Relaxed structures from a DFT study of Ir on B's site in Al7BN8 (Cm)

They can include metastable forms and reference structures, such as a clean host or a free molecule. Learned potentials proposed many of the starting structures, and made any amorphous part.

A periodic cell (Al105B14IrN120, charge -3, atomic moments summing to 0.8 μB), relaxed in r2SCAN:
240
Lattice="9.7746 -9.1373 5.2844 -9.7746 -9.1373 -5.2844 4.8652 -9.1373 -10.5552" pbc="T T T"
N -1.648 -20.324 -13.374
N -1.654 -16.235 -13.367
Al -4.85 -16.712 -13.169
Al 0.021 -22.833 -13.126
Al 0.021 -13.716 -13.126
Ir -2.293 -18.285 -12.775
N 0.868 -21.34 -12.278
N 0.618 -18.275 -12.262
N -4.259 -15.197 -12.279
N 0.866 -15.211 -12.279
Al -2.421 -15.098 -12.242
N 3 -21.324 -10.675
N 2.999 -15.226 -10.676
N -1.919 -12.163 -10.667
N 3.115 -24.349 -10.557
Al -4.912 -15.23 -10.568
Al -0.023 -12.183 -10.564
N 3.114 -12.2 -10.557
Al 0.114 -21.315 -10.544
Al -0.036 -18.275 -10.5
N 3.13 -18.274 -10.538
N -1.767 -15.206 -10.513
Al 0.114 -15.235 -10.544
N -1.793 -18.274 -10.099
N 5.439 -25.9 -9.68
Al 2.482 -22.867 -9.656
Al 2.496 -19.773 -9.652
Al 2.496 -16.776 -9.653
Al 2.482 -13.682 -9.656
N 0.6 -10.685 -9.654
Al 2.484 -10.71 -9.659
N 5.438 -10.651 -9.682
N 5.493 -22.824 -9.639
N 0.645 -19.802 -9.632
N 5.487 -19.821 -9.636
N -4.307 -16.708 -9.625
Al -2.417 -16.687 -9.574
N 0.644 -16.747 -9.632
N 5.487 -16.728 -9.636
N -4.285 -13.723 -9.643
Al -2.402 -13.716 -9.632
N 0.6 -13.678 -9.644
N 5.493 -13.725 -9.639
Al 4.934 -22.838 -7.866
Al 0.041 -19.818 -7.878
Al 4.939 -19.779 -7.859
Al 9.821 -19.808 -7.856
Al 4.939 -16.77 -7.859
Al 0.041 -16.73 -7.877
Al 9.821 -16.741 -7.856
Al -4.822 -13.684 -7.862
Al 0.057 -13.716 -7.865
Al 4.934 -13.711 -7.867
N -6.741 -10.785 -7.862
Al -4.825 -10.663 -7.869
Al 4.929 -10.698 -7.884
Al 0.099 -10.642 -7.863
N 3.019 -22.944 -7.817
N 7.885 -22.582 -7.76
N 7.911 -19.888 -7.803
N 3.027 -19.666 -7.804
N 3.027 -16.883 -7.804
N 7.911 -16.663 -7.803
N 7.884 -13.969 -7.76
N -1.856 -13.806 -7.793
N 3.019 -13.604 -7.818
N 2.987 -10.857 -7.823
N -1.828 -10.53 -7.809
N 2.985 -7.417 -7.823
N -1.876 -16.543 -7.72
N 0.641 -21.321 -6.994
Al 2.481 -21.315 -6.995
N 5.679 -21.297 -7.019
B 7.335 -21.297 -7.023
N 10.411 -21.323 -7.001
N 0.792 -18.274 -7.031
B 2.438 -18.274 -7.017
N 5.53 -18.275 -6.991
Al 7.371 -18.275 -6.978
N 10.575 -18.275 -7.019
N 5.679 -15.252 -7.019
B 7.335 -15.253 -7.024
N -4.084 -15.212 -7.003
B -2.435 -15.229 -6.973
N 0.642 -15.227 -6.994
Al 2.482 -15.233 -6.995
N 10.412 -15.226 -7.001
Al 7.354 -12.314 -6.958
B -7.314 -12.187 -7.009
N -4.232 -12.17 -7
Al -2.389 -12.166 -6.981
N 0.801 -12.192 -7.02
B 2.433 -12.174 -7.03
N 5.516 -12.214 -6.995
N -4.033 -9.136 -7.044
B -2.407 -9.137 -7.019
N 0.721 -9.137 -7.009
Al 2.614 -9.137 -6.989
N 5.208 -9.135 -7.027
N -6.817 -12.171 -5.503
N 2.963 -18.274 -5.418
N 12.722 -18.274 -5.404
N -1.924 -15.204 -5.364
N 7.855 -15.25 -5.383
N 2.963 -12.182 -5.406
N -6.581 -9.137 -5.393
N -1.844 -9.137 -5.432
N 2.963 -6.091 -5.406
N 3.126 -21.319 -5.273
Al 5.006 -21.315 -5.263
Al 0.106 -18.274 -5.273
Al 4.867 -18.274 -5.278
N 8.012 -18.275 -5.255
Al 9.89 -18.275 -5.258
Al -0.025 -15.219 -5.281
N 3.126 -15.229 -5.274
Al 5.006 -15.233 -5.263
Al 9.751 -15.23 -5.28
N -1.739 -12.185 -5.261
Al 0.13 -12.188 -5.264
Al 4.863 -12.181 -5.284
Al -4.926 -12.137 -5.277
Al -4.731 -9.137 -5.28
Al 0.047 -9.137 -5.298
Al 0.129 -6.086 -5.264
N 8.008 -12.206 -5.229
N 3.079 -9.136 -5.197
Al 4.975 -9.136 -5.235
N 0.594 -19.822 -4.378
Al 2.478 -19.831 -4.391
N 5.495 -19.768 -4.363
Al 7.379 -19.761 -4.358
Al -2.401 -16.776 -4.371
N 5.495 -16.78 -4.363
Al 7.38 -16.788 -4.359
N 0.595 -16.726 -4.378
Al 2.478 -16.717 -4.392
N 10.375 -16.726 -4.37
Al 12.258 -16.701 -4.375
N -4.307 -13.654 -4.354
N 0.617 -13.732 -4.367
Al 2.496 -13.734 -4.383
N 5.489 -13.688 -4.359
N 10.375 -13.735 -4.36
Al -2.418 -13.646 -4.358
N -4.189 -10.667 -4.402
Al -2.344 -10.673 -4.389
N 0.606 -10.645 -4.352
Al 2.485 -10.636 -4.352
Al -7.291 -10.547 -4.358
Al -7.291 -7.728 -4.357
N -4.192 -7.607 -4.402
Al -2.346 -7.601 -4.389
N 0.606 -7.629 -4.353
Al 2.485 -7.637 -4.352
N 0.616 -4.541 -4.367
Al 2.495 -4.54 -4.383
Al 7.372 -13.696 -4.348
N 5.467 -10.702 -4.341
Al 7.357 -10.724 -4.291
Al 0.065 -16.76 -2.593
Al 9.873 -16.77 -2.579
Al 4.949 -16.747 -2.585
N 3.033 -16.626 -2.577
N 3.041 -13.811 -2.551
Al 0.074 -13.693 -2.593
Al 4.953 -13.726 -2.578
Al 9.831 -13.696 -2.582
Al -4.765 -10.698 -2.627
Al 0.074 -10.671 -2.576
Al 4.95 -10.658 -2.568
Al -4.769 -7.579 -2.627
Al 0.074 -7.603 -2.576
Al 4.95 -7.615 -2.568
Al 0.074 -4.582 -2.593
N 3.04 -4.463 -2.551
N -1.855 -16.875 -2.53
N 7.946 -16.881 -2.525
N -1.835 -13.579 -2.532
N 7.918 -13.605 -2.508
N -1.832 -10.774 -2.526
N 3.036 -10.537 -2.502
N 3.035 -7.737 -2.503
N -1.832 -7.5 -2.527
N -1.835 -4.696 -2.532
N 7.898 -10.868 -2.436
Al 2.496 -18.274 -1.766
N 0.811 -15.224 -1.77
N 0.811 -3.05 -1.77
N 0.65 -18.274 -1.74
Al -2.387 -15.219 -1.719
B 2.46 -15.224 -1.724
N 5.543 -15.24 -1.716
Al 7.386 -15.245 -1.697
N 10.575 -15.219 -1.735
B 12.206 -15.237 -1.745
B -2.417 -12.197 -1.707
N 0.666 -12.186 -1.719
Al 2.506 -12.191 -1.7
N 5.69 -12.198 -1.718
B 7.339 -12.181 -1.689
Al -2.397 -9.137 -1.705
N 0.829 -9.137 -1.736
B 2.456 -9.137 -1.713
N 5.543 -9.137 -1.716
Al 7.387 -9.137 -1.726
B -2.418 -6.078 -1.708
N 0.665 -6.088 -1.719
Al 2.506 -6.083 -1.7
Al -2.388 -3.055 -1.719
N 2.958 -15.24 -0.217
N 7.851 -12.207 -0.08
N 2.986 -9.137 -0.118
Al 4.849 -15.274 0.007
Al 0.137 -15.222 -0.005
N 8.034 -15.227 0.023
Al 0.02 -12.191 0.002
N 3.126 -12.199 0.033
Al 5 -12.203 0.032
Al 9.75 -12.191 0.004
Al 0.137 -9.137 0.018
Al 4.884 -9.137 0
N 8.003 -9.137 0.023
Al 0.02 -6.084 0.002
N 3.126 -6.076 0.033
Al 5 -6.071 0.032
Al 0.136 -3.053 -0.006
N 5.468 -13.758 0.93
Al 7.357 -13.764 0.926
Al 2.512 -13.726 0.922
Al 2.502 -10.696 0.915
N 5.491 -10.641 0.919
Al 7.374 -10.634 0.914
Al 2.502 -7.579 0.914
N 5.491 -7.633 0.919
Al 2.513 -4.548 0.922
Al 9.84 -10.651 2.691
N 7.92 -10.536 2.755
B 7.338 -9.137 3.565
Al 9.761 -9.137 5.272

A periodic cell (Al105B14IrN120, charge -1, atomic moments summing to 2.4 μB), relaxed in r2SCAN:
240
Lattice="9.7746 -9.1373 5.2844 -9.7746 -9.1373 -5.2844 4.8652 -9.1373 -10.5552" pbc="T T T"
N -1.697 -20.096 -13.308
N -1.697 -16.454 -13.308
Al -4.909 -16.694 -13.159
Al 0.045 -22.859 -13.125
Al 0.045 -13.691 -13.124
N 0.848 -21.347 -12.274
Ir -2.434 -18.274 -12.342
N 0.592 -18.275 -12.271
N -4.249 -15.216 -12.276
N 0.848 -15.203 -12.274
Al -2.405 -15.133 -12.263
N 2.987 -21.327 -10.669
N 2.988 -15.223 -10.67
N -1.921 -12.177 -10.67
Al -4.912 -15.234 -10.561
Al -0.026 -12.184 -10.554
N 3.119 -24.36 -10.534
Al 0.116 -21.318 -10.531
Al 4.877 -21.325 -10.546
Al 0.015 -18.275 -10.489
N 3.115 -18.275 -10.532
N -1.766 -15.228 -10.527
Al 0.117 -15.232 -10.531
Al 4.877 -15.225 -10.546
N 3.119 -12.189 -10.534
Al 4.866 -9.137 -10.537
N -1.805 -18.275 -10.237
Al 2.46 -10.704 -9.651
N 5.479 -25.902 -9.636
Al 2.48 -22.871 -9.641
N 5.493 -22.821 -9.629
N 0.639 -19.798 -9.619
Al 2.501 -19.776 -9.637
N 5.482 -19.821 -9.628
N 0.639 -16.752 -9.619
Al 2.501 -16.774 -9.636
N -4.303 -16.723 -9.625
Al -2.417 -16.686 -9.564
N 5.481 -16.729 -9.629
N -4.282 -13.736 -9.641
Al -2.4 -13.732 -9.638
N 0.599 -13.678 -9.633
Al 2.48 -13.679 -9.641
N 5.493 -13.729 -9.629
N 0.587 -10.685 -9.642
N 5.479 -10.648 -9.637
Al 4.938 -22.842 -7.854
Al 0.061 -19.817 -7.852
Al 0.06 -16.733 -7.852
Al -4.816 -13.697 -7.862
Al 0.058 -13.721 -7.855
Al 4.937 -13.707 -7.854
Al -4.816 -10.669 -7.862
Al 4.866 -10.719 -7.875
Al 0.078 -10.646 -7.853
N 3.022 -22.953 -7.802
N 7.902 -22.629 -7.776
N 7.912 -19.902 -7.793
Al 4.945 -19.782 -7.848
Al 9.827 -19.805 -7.846
N 3.032 -19.669 -7.791
N 3.032 -16.88 -7.791
Al 4.945 -16.767 -7.848
Al 9.826 -16.745 -7.846
N 7.911 -16.647 -7.793
N 7.902 -13.921 -7.776
N -1.854 -13.827 -7.795
N 3.022 -13.597 -7.802
N -6.733 -10.782 -7.813
N 2.966 -10.843 -7.812
N -1.844 -10.533 -7.798
N 2.966 -7.432 -7.811
N -1.861 -16.58 -7.735
N 0.649 -21.323 -6.981
Al 2.489 -21.317 -6.977
N 5.69 -21.31 -7.011
B 7.335 -21.308 -7.008
N 10.419 -21.315 -6.984
N 0.805 -18.275 -7.013
B 2.445 -18.275 -6.999
N 5.532 -18.275 -6.984
Al 7.371 -18.275 -6.971
N 10.583 -18.275 -7.003
N -4.076 -15.226 -7.004
B -2.432 -15.237 -6.974
N 0.649 -15.227 -6.981
Al 2.489 -15.233 -6.977
N 5.689 -15.239 -7.011
B 7.335 -15.242 -7.009
N 10.419 -15.235 -6.985
Al 7.37 -12.279 -6.979
B -7.309 -12.204 -7.006
N -4.226 -12.184 -7.004
Al -2.385 -12.181 -6.982
N 0.796 -12.194 -7.009
B 2.42 -12.179 -7.013
N 5.525 -12.196 -6.992
N -4.059 -9.137 -7.024
B -2.42 -9.137 -7.004
N 0.685 -9.137 -6.999
Al 2.552 -9.137 -6.976
N 5.196 -9.138 -7.017
N -6.788 -12.209 -5.472
N 2.97 -18.274 -5.399
N 12.736 -18.275 -5.378
N -1.915 -15.218 -5.37
N 7.854 -15.235 -5.386
N 2.962 -12.18 -5.397
N -1.869 -9.137 -5.419
N 2.962 -6.094 -5.397
N 3.131 -21.319 -5.254
Al 5.01 -21.32 -5.252
Al 0.121 -18.275 -5.252
Al 4.872 -18.274 -5.269
Al 9.879 -18.275 -5.25
Al -0.015 -15.227 -5.267
N 3.131 -15.23 -5.254
Al 5.009 -15.229 -5.253
Al 9.749 -15.228 -5.27
Al -4.885 -12.172 -5.285
N -1.747 -12.192 -5.257
Al 0.121 -12.193 -5.254
Al 4.862 -12.177 -5.277
N -6.625 -9.138 -5.258
Al -4.738 -9.138 -5.26
Al 0.024 -9.138 -5.285
Al 0.121 -6.082 -5.254
N 8.007 -18.274 -5.247
N 8.008 -12.184 -5.243
N 3.048 -9.137 -5.197
Al 4.917 -9.137 -5.21
N 0.608 -19.822 -4.354
Al 2.491 -19.829 -4.365
N 5.495 -19.772 -4.354
Al 7.377 -19.765 -4.355
Al -2.393 -16.782 -4.355
N 5.494 -16.777 -4.355
Al 7.377 -16.784 -4.355
N 0.608 -16.727 -4.354
Al 2.491 -16.72 -4.364
N 10.361 -16.727 -4.357
Al 12.235 -16.709 -4.366
Al -2.401 -13.664 -4.354
N 0.613 -13.734 -4.353
Al 2.492 -13.735 -4.372
N 5.492 -13.676 -4.357
Al 7.373 -13.681 -4.354
Al -7.274 -10.678 -4.428
N -4.209 -10.681 -4.396
Al -2.35 -10.682 -4.385
Al -7.274 -7.597 -4.428
N -4.209 -7.594 -4.396
Al -2.351 -7.592 -4.385
N 0.614 -4.541 -4.353
Al 2.493 -4.539 -4.371
N -4.288 -13.673 -4.349
N 10.373 -13.733 -4.349
N 5.471 -10.688 -4.341
Al 7.358 -10.726 -4.279
N 0.588 -10.646 -4.345
Al 2.462 -10.64 -4.344
N 0.587 -7.628 -4.346
Al 2.462 -7.634 -4.344
Al 0.077 -16.764 -2.572
Al 9.852 -16.766 -2.569
Al 4.959 -16.741 -2.577
Al 0.076 -13.694 -2.578
Al 4.958 -13.714 -2.578
Al 9.832 -13.691 -2.571
Al -4.739 -10.71 -2.62
Al 0.062 -10.671 -2.567
Al 4.944 -10.651 -2.562
Al -4.739 -7.565 -2.62
Al 0.062 -7.604 -2.568
Al 4.944 -7.622 -2.562
Al 0.077 -4.581 -2.579
N -1.842 -16.879 -2.513
N 7.93 -16.878 -2.514
N 3.042 -16.629 -2.529
N 3.04 -13.817 -2.535
N -1.836 -13.584 -2.518
N 7.92 -13.584 -2.511
N -1.851 -10.778 -2.517
N 7.914 -10.831 -2.45
N 3.03 -10.535 -2.505
N 3.03 -7.739 -2.505
N -1.851 -7.496 -2.518
N -1.836 -4.691 -2.518
N 3.04 -4.458 -2.535
N 0.664 -18.275 -1.703
Al 2.509 -18.275 -1.704
Al -2.381 -15.228 -1.703
N 0.822 -15.224 -1.741
B 2.466 -15.208 -1.722
N 5.548 -15.226 -1.72
Al 7.389 -15.229 -1.698
N 10.57 -15.218 -1.726
B 12.195 -15.232 -1.729
B -2.419 -12.204 -1.702
N 0.66 -12.183 -1.71
Al 2.501 -12.184 -1.698
N 5.699 -12.185 -1.72
B 7.343 -12.174 -1.69
Al -2.405 -9.137 -1.7
N 0.821 -9.137 -1.73
B 2.452 -9.137 -1.709
N 5.542 -9.137 -1.707
Al 7.384 -9.137 -1.69
B -2.419 -6.071 -1.703
N 0.66 -6.092 -1.71
Al 2.501 -6.091 -1.697
N 0.822 -3.051 -1.741
Al -2.381 -3.047 -1.703
N 2.986 -15.203 -0.188
N 7.859 -12.194 -0.086
N 2.982 -9.137 -0.113
Al 0.13 -15.222 0.017
Al 4.889 -15.24 0
N 8.027 -15.219 0.027
N 3.134 -12.18 0.03
Al 5.011 -12.187 0.034
Al 9.76 -12.185 0.017
Al 0.129 -9.138 0.024
Al 4.883 -9.137 0.01
N 8.018 -9.137 0.04
N 3.135 -6.095 0.03
Al 5.011 -6.088 0.034
Al 0.13 -3.053 0.016
Al 2.509 -13.678 0.919
N 5.487 -13.739 0.935
Al 7.374 -13.748 0.93
Al 2.499 -10.689 0.921
N 5.5 -10.636 0.93
Al 7.382 -10.63 0.929
Al 2.498 -7.586 0.921
N 5.5 -7.639 0.93
Al 2.509 -4.597 0.919
Al 9.852 -10.648 2.712
N 7.932 -10.533 2.772
B 7.348 -9.137 3.575

A periodic cell (Al105B14IrN120, charge +1, atomic moments summing to 0.8 μB), relaxed in r2SCAN:
240
Lattice="9.7746 -9.1373 5.2844 -9.7746 -9.1373 -5.2844 4.8652 -9.1373 -10.5552" pbc="T T T"
N -1.739 -20.074 -13.272
Al -4.859 -16.707 -13.15
N -1.742 -16.508 -13.233
Al 0.049 -22.896 -13.132
Al 0.05 -13.66 -13.131
Ir -2.129 -18.305 -12.36
N 0.83 -21.374 -12.271
N 0.448 -18.282 -12.288
N -4.249 -15.214 -12.271
N 0.83 -15.181 -12.269
Al -2.421 -15.081 -12.243
N 2.97 -21.335 -10.671
N 2.972 -15.218 -10.671
N -1.921 -12.171 -10.674
Al 4.865 -21.327 -10.55
Al -4.918 -15.224 -10.555
Al 4.866 -15.228 -10.551
N 3.116 -24.372 -10.528
Al 0.114 -21.337 -10.524
N 3.068 -18.277 -10.545
N -1.768 -15.218 -10.527
Al 0.114 -15.213 -10.521
Al -0.024 -12.173 -10.55
N 3.114 -12.183 -10.53
Al 4.86 -9.141 -10.549
N -1.841 -18.256 -10.357
Al 0.045 -18.271 -10.449
N 5.487 -25.909 -9.634
Al 2.474 -22.885 -9.636
N 5.485 -22.822 -9.629
N 0.619 -19.802 -9.615
Al 2.495 -19.786 -9.63
N 5.461 -19.821 -9.632
Al 2.498 -16.767 -9.629
N -4.298 -16.719 -9.628
N 0.625 -16.746 -9.613
N 5.461 -16.735 -9.633
Al -2.43 -16.646 -9.552
N -4.282 -13.733 -9.641
Al -2.402 -13.715 -9.63
N 0.595 -13.669 -9.628
Al 2.475 -13.669 -9.636
N 5.485 -13.733 -9.63
N 0.595 -10.681 -9.63
Al 2.469 -10.692 -9.646
N 5.484 -10.649 -9.638
Al 4.931 -22.839 -7.855
Al -4.825 -13.702 -7.864
Al 4.93 -13.718 -7.856
Al -4.821 -10.674 -7.864
Al 4.911 -10.716 -7.87
Al 0.06 -10.649 -7.854
N 3.021 -22.97 -7.795
N 7.909 -22.633 -7.793
N 7.902 -19.905 -7.795
Al 0.066 -19.821 -7.834
Al 4.939 -19.783 -7.847
Al 9.821 -19.8 -7.849
N 3.025 -19.675 -7.792
N 3.027 -16.879 -7.79
Al 4.94 -16.772 -7.847
Al 9.821 -16.755 -7.849
Al 0.066 -16.731 -7.833
N 7.903 -16.651 -7.795
N 7.908 -13.929 -7.793
N -1.854 -13.83 -7.792
Al 0.062 -13.715 -7.848
N 3.021 -13.586 -7.795
N -6.737 -10.788 -7.804
N 3.013 -10.798 -7.802
N -1.857 -10.534 -7.798
N 3.015 -7.485 -7.801
N -1.854 -16.604 -7.75
N 0.65 -21.331 -6.981
Al 2.489 -21.323 -6.972
N 5.69 -21.312 -7.01
B 7.328 -21.287 -7.004
N 10.418 -21.302 -6.978
N 0.807 -18.276 -7.01
B 2.442 -18.276 -6.99
N 5.527 -18.278 -6.983
Al 7.365 -18.278 -6.968
N 10.581 -18.277 -7.003
B 7.329 -15.267 -7.006
N 10.418 -15.253 -6.978
N -4.076 -15.23 -7.01
B -2.439 -15.227 -6.971
N 0.65 -15.222 -6.978
Al 2.489 -15.231 -6.971
N 5.69 -15.244 -7.01
Al 7.352 -12.343 -6.969
B -7.318 -12.212 -7.02
N -4.23 -12.19 -7.01
Al -2.392 -12.185 -6.984
N 0.809 -12.182 -7.01
B 2.432 -12.185 -6.994
N 5.525 -12.206 -6.989
N -4.073 -9.138 -7.023
B -2.437 -9.138 -7.009
N 0.655 -9.139 -6.995
Al 2.492 -9.141 -6.982
N 5.563 -9.147 -7.014
N -6.786 -12.23 -5.46
N 2.968 -18.276 -5.398
N 12.739 -18.277 -5.384
N -1.916 -15.225 -5.382
N 7.853 -15.242 -5.389
N 2.962 -12.181 -5.396
N -1.898 -9.138 -5.414
N 2.961 -6.097 -5.398
N 3.129 -21.324 -5.25
Al 5.005 -21.317 -5.252
Al 4.868 -18.276 -5.27
Al -0.015 -15.23 -5.265
Al 5.006 -15.235 -5.251
Al 9.75 -15.243 -5.265
Al -4.886 -12.201 -5.301
N -1.751 -12.193 -5.259
Al 0.122 -12.191 -5.255
Al 4.858 -12.19 -5.271
N 8.005 -12.188 -5.251
Al -4.747 -9.14 -5.266
Al -0.006 -9.139 -5.284
Al 0.121 -6.089 -5.256
Al 0.121 -18.277 -5.247
N 8.01 -18.276 -5.247
Al 9.883 -18.277 -5.249
N 3.13 -15.229 -5.249
N -6.639 -9.141 -5.233
N 3.105 -9.14 -5.246
Al 4.971 -9.139 -5.216
Al -7.293 -10.711 -4.478
Al -7.288 -7.579 -4.46
N 0.608 -19.826 -4.353
Al 2.489 -19.831 -4.365
N 5.489 -19.772 -4.354
Al 7.368 -19.761 -4.357
Al -2.397 -16.786 -4.357
N 5.489 -16.781 -4.353
Al 7.368 -16.79 -4.357
N 0.609 -16.728 -4.352
Al 2.489 -16.721 -4.364
Al 12.245 -16.725 -4.36
N -4.285 -13.686 -4.353
Al -2.398 -13.673 -4.358
N 0.607 -13.733 -4.353
Al 2.484 -13.739 -4.367
N 5.493 -13.681 -4.356
N -4.237 -10.696 -4.404
Al -2.367 -10.691 -4.396
N 0.587 -10.638 -4.352
Al 2.469 -10.633 -4.357
N -4.243 -7.583 -4.398
Al -2.371 -7.587 -4.393
N 0.587 -7.641 -4.352
Al 2.469 -7.646 -4.358
N 0.604 -4.546 -4.356
Al 2.482 -4.539 -4.369
N 10.37 -16.734 -4.346
Al 7.373 -13.694 -4.349
N 10.368 -13.744 -4.345
Al 7.348 -10.753 -4.275
N 5.48 -10.694 -4.344
Al 0.074 -16.767 -2.575
Al 9.834 -16.767 -2.57
Al 4.954 -16.74 -2.579
Al 0.07 -13.697 -2.579
Al 4.95 -13.713 -2.579
Al 9.836 -13.701 -2.565
Al -4.714 -10.773 -2.639
Al 0.047 -10.67 -2.574
Al 4.936 -10.651 -2.561
Al 0.046 -7.612 -2.574
Al 4.934 -7.627 -2.56
Al -4.716 -7.513 -2.629
Al 0.069 -4.584 -2.581
N -1.842 -16.883 -2.516
N 7.918 -16.88 -2.514
N 3.037 -16.626 -2.517
N 3.031 -13.822 -2.529
N -1.845 -13.588 -2.512
N 7.92 -13.583 -2.51
N -1.894 -10.777 -2.52
N 7.921 -10.804 -2.471
N 3.022 -10.534 -2.519
N 3.021 -7.748 -2.519
N -1.895 -7.505 -2.519
N -1.846 -4.692 -2.514
N 3.03 -4.46 -2.533
N 0.665 -18.277 -1.705
Al 2.505 -18.276 -1.706
Al -2.383 -15.242 -1.7
N 0.821 -15.227 -1.736
B 2.454 -15.209 -1.734
N 5.544 -15.225 -1.723
Al 7.383 -15.23 -1.7
N 10.583 -15.234 -1.727
B 12.208 -15.232 -1.709
B -2.426 -12.228 -1.7
N 0.645 -12.18 -1.715
Al 2.488 -12.179 -1.704
N 5.699 -12.185 -1.726
B 7.334 -12.189 -1.688
Al -2.44 -9.143 -1.709
N 0.8 -9.141 -1.733
B 2.441 -9.14 -1.714
N 5.536 -9.139 -1.708
Al 7.377 -9.137 -1.678
B -2.427 -6.053 -1.698
N 0.644 -6.101 -1.717
Al 2.487 -6.102 -1.706
N 0.819 -3.054 -1.739
Al -2.384 -3.038 -1.701
N 2.989 -15.192 -0.161
N 7.858 -12.19 -0.1
N 2.969 -9.141 -0.122
Al 0.122 -15.221 0.018
Al 4.889 -15.215 -0.013
N 8.022 -15.223 0.025
N 3.128 -12.171 0.021
Al 5.006 -12.178 0.03
Al 9.759 -12.186 0.017
Al 0.104 -9.141 0.019
Al 4.872 -9.14 0.01
N 8.019 -9.139 0.041
N 3.128 -6.111 0.019
Al 5.006 -6.102 0.029
Al 0.119 -3.061 0.014
Al 2.499 -13.656 0.913
N 5.491 -13.73 0.932
Al 7.377 -13.742 0.925
Al 2.484 -10.685 0.915
N 5.496 -10.634 0.93
Al 7.378 -10.629 0.927
Al 2.484 -7.596 0.915
N 5.496 -7.646 0.93
Al 2.499 -4.625 0.909
Al 9.849 -10.65 2.708
N 7.932 -10.534 2.768
B 7.346 -9.14 3.567
